Computed values

With r2SCAN, we obtain for NiPrSb$_{2}$ (P4/nmm) (remark: 4f moments left out) a net magnetization of 0.0 μB/atom.
Calculations on In$_{16}$MnTi$_{47}$ (Cm) with r2SCAN (remark: the magnetic order is undecided) yield a net magnetization of 0.0 μB/atom.
Calculations on Na3GdI6 (C2) with r²SCAN+rVV10 (remark: the magnetic order is undecided) yield a net magnetization of 0.7 μB/atom.
With r2SCAN, we obtain for HfNiAl (P-62m) a net magnetization of 0.0 μB/atom.
Calculations on Ag$_{20}$Au$_{15}$Mn (Pmm2) with r2SCAN (remark: the magnetic order is undecided) yield a net magnetization of 0.0 μB/atom.
With r²SCAN+rVV10, we obtain for F$_{4}$GaH$_{4}$N (I4/mcm) a net magnetization of 0.0 μB/atom.
With r²SCAN+rVV10, we obtain for CdHg$_{2}$SSe$_{2}$ (Cmc2$_{1}$) a net magnetization of 0.0 μB/atom.
Calculations on C$_{2}$I$_{9}$La$_{5}$ (P$\bar{1}$) with r²SCAN+rVV10 yield a net magnetization of 0.0 μB/atom.